DFT results

At the r²SCAN level, Te(Os) in OsNbLi2O6 in R-3 (1/4 substitution) (remark: not the ground state; doubtful) shows a substitutional energy of 0.1 eV. At the r²SCAN level, Sr2RhAuC in P4/mmm shows a calculated band-gap energy of 0.0 eV. According to HSE06, ordered Hf0.25Zr0.75Sb0.5As0.5 in P3m1 has a N(E) within ~0.4 eV of E_F of 0.241 states/eV per atom. According to r²SCAN, BaHfAs2 in R-3m has an E_form of -1.3 eV/atom. At the r²SCAN level, a (110)-oriented surface of Fe4MoV5 in P4/mmm (film thickness 6.2 Å) (remark: doubtful) shows a surface formation energy of 2.5 J m⁻². At the HSE06 level, a (100)-oriented surface of NiRuMo2 in I4/mmm (film thickness 5.7 Å) shows a N(E) within ~0.2 eV of E_F of 0.700 states/eV per atom. According to vdW-DF2, a (010)-oriented surface of GaNi4Ta in C2/m (film thickness 11.7 Å) has a N(E) within ~0.2 eV of E_F of 0.688 states/eV per atom. According to r²SCAN, Nb(Ta)⁰ (14-fold site) in ordered Ta1.5Nb0.5Mo in P4/mmm (24-atom cell, chemical potentials of the pure elements) has a ΔE_f of 0.0 eV. At the HSE06 level, the (001) surface of NdP in Fm-3m (5.8 Å film) shows a magnetic moment per atom of 1.5 Bohr magnetons per atom. According to HSE12s, a (100)-oriented surface of Na2RbSbO4 in I-42m (film thickness 11.9 Å) has a calculated band-gap energy of 4.5 eV. According to N12, v(Zn)⁰ in ordered ZnSnP1.5Sb0.5 in C2 (32 atoms per supercell) has a calculated largest gap near E_F of 0.230 eV and a calculated occupied-unoccupied gap of 0.230 eV. At the HSE03 level, a (100)-oriented surface of MoTa2Si2 in P4/mbm (film thickness 13.1 Å) (remark: doubtful: it includes the strain energy of another functional's geometry) shows a surface formation energy of 2.6 J m⁻². At the PBEsol level, Pt substituting for Sn in rutile SnO2 in P42/mnm (1 in 8) shows a substitutional energy of 3.7 eV. According to r²SCAN, AuCo2Zr2 in P4/mbm has a N(E) within ~0.4 eV of E_F of 0.867 states/eV per atom. At the HSE06 level, WSrBa2O6 in C2/m shows a calculated largest gap near E_F of 4.346 eV and a calculated occupied-unoccupied gap of 4.346 eV. At the HSE06 level, a neutral Si vacancy in Ge3Si in Pmc21 (32-atom cell, Ge-rich) (remark: doubtful: it includes the strain energy of another functional's geometry) shows a ΔE_f of 3.3 eV. According to PET-OMat-S (machine-learned potential), AlZnAu2Mg in P3m1 has a polycrystalline shear modulus in the Voigt-Reuss-Hill approximation of 27.90 GPa, an E_VRH of 75.47 GPa, a C11 of 124.2 GPa, a C12 of 57.38 GPa, a C13 of 57.45 GPa and a C33 of 185.9 GPa. At the HISS+SOC level, a (010)-oriented surface of Cd3PbS4 in Cm (film thickness 8.4 Å) shows a calculated band-gap energy of 2.7 eV. According to HSE12, La2Ni2GeSi in P4mm has a N(E) within ~0.4 eV of E_F of 0.460 states/eV per atom. According to PBEsol, a 2D form of ordered Hf0.8Ti0.2S0.2Se1.8 has an IP of 5.4 eV. According to r²SCAN, Hg(Sb) (site 2 of 3) in Ge2BiSb3Te8 in Cm (1/9 substitution) has a calculated occupied-unoccupied gap of 0.000 eV. According to HSE06, the (10-10) surface of BaPdAg2Ga4 in R-3m (6.3 Å film) has a calculated band-gap energy of 0.0 eV. According to HSE06, Ge substituting for Al in Au6CuAl2 in Fmmm (1 in 6) has a N(E) within ~0.4 eV of E_F of 0.259 states/eV per atom. At the r²SCAN level, N(C)⁰ in PbC2N2S2 in C2/c (28 atoms per supercell) (remark: doubtful) shows a calculated largest gap near E_F of 1.602 eV.